Simulation summary

rhombohedral BaRhF6 (R-3m)
functional: PBEsol
volume: 14.2 Å^3/atom